First-principles data

HfFeBC (P4/nmm), +4.5% biaxial strain in the (001) plane / PBEsol+DMFT (remark: not the ground state) / maximum PM-phase persistent d-shell moment 0.882 μ_B / largest instantaneous d-shell magnetic moment 1.916 μ_B / ratio of the quasiparticle effective mass to the band mass 2.107
Tl4SrBaSe4 (P2/m, no. 10), in the unit cell of BaSrTl4S4 / HSE06 / calculated smallest direct gap 1.789 eV / hole conductivity effective mass (directional harmonic mean) 0.270 m_e
Bi3S3O2 (I4/mmm), at 2 GPa / HSE06+D3 / calculated energy gap 0.67 eV
Ca2Pd2InSn3 (Cm) / r2SCAN / formation energy -0.70 eV atom⁻¹
C4F6 (R-3m, no. 166), +3% biaxial strain in (0001), no Poisson relaxation / HSE06+D3 / wavenumber of the lowest-lying optical phonon at the Brillouin zone centre (negative if imaginary) -36.14 cm^-1
C5H12Cl2N4OZn (P-1, no. 2) / mTASK / calculated smallest direct gap 5.949 eV
ZnFe2Ti (P4/mmm, no. 123) / RPA@PBEsol (remark: doubtful: it includes the strain energy of another functional's geometry) / formation energy -0.13 eV atom⁻¹
Cd6S5Se (R3m, no. 160) / PET-OMAD-S (machine-learned potential) / wavenumber of the lowest-lying optical phonon at the Brillouin zone centre (negative if imaginary) 22.57 cm^-1
AlCuSe2 (P4_2/m, no. 84) / HSE06 / calculated energy gap 3.78 eV; vs experimental value: AlCuSe2 (chalcopyrite, I-42d): band gap 2.7 eV (298 K)
A15 AlNb3 / PBEsol+DMFT / maximum PM-phase persistent d-shell moment 0.195 μ_B / largest instantaneous d-shell magnetic moment 1.744 μ_B / ratio of the quasiparticle effective mass to the band mass 1.135
Au2ScO4 (I4_1/a, no. 88) / SevenNet-l3i5 (machine-learned potential) / wavenumber of the lowest-lying optical phonon at the Brillouin zone centre (negative if imaginary) 93.17 cm^-1
Pb11SnCu2Ni6 (Pm, no. 6) / r2SCAN / mean Cu-site bond distance (CN = 8) 2.765 angstrom
Nb3Cu5 (P4/mmm) / SevenNet-l3i5 (machine-learned potential) (remark: doubtful: it relaxed to a cell whose proportions differ from the given one's by over 8%) / incompressibility 160 GPa
Mg4Eu3Sr (P4/mmm, no. 123) / HSE06 (remark: without LO-TO splitting) / maximum zone-center phonon frequency (no LO-TO splitting) 167 cm^-1
CaGe4O9 (C2) / HSEsol / calculated smallest direct gap 5.035 eV
Au3Cu5Co2Fe2 (Cm, no. 8) / PBEsol / shortest Co–X distance (X in the first shell) 2.335 angstrom / maximum first-shell bond length around cobalt 2.871 angstrom